1. cubic NiSeTe [P213], at 2.5 GPa: r2SCAN meta-GGA (remark: doubtful: the k-mesh, or the interpolation on it, may be too coarse) average nearest-neighbor distance 2.512 Å, shortest Ni–neighbor distance in the first coordination shell 2.482 Å, longest center-to-vertex distance in the Ni coordination polyhedron 2.572 Å
2. monoclinic BaIn4Sb2 [C2/m], strained +1.5% in shear between [001] and [010]: DFT (PBEsol) average nearest-neighbor distance 2.979 Å, shortest Ba–neighbor distance in the first coordination shell 3.558 Å, longest center-to-vertex distance in the Ba coordination polyhedron 4.204 Å
3. Pd6IrPt [P4/mmm]: r2SCAN meta-GGA average nearest-neighbor distance 2.738 Å, unit cell dimension a 3.918 Å, c-axis length 7.748 Å, average distance from the Pd site to its 12 nearest neighbors 2.760 Å
4. monoclinic ZrTi6C2N5 [Cm], under uniaxial strain of -3% in the [010] direction, other dimensions fixed: r2SCAN meta-GGA average nearest-neighbor distance 2.089 Å, shortest Ti–neighbor distance in the first coordination shell 2.067 Å, longest center-to-vertex distance in the Ti coordination polyhedron 2.270 Å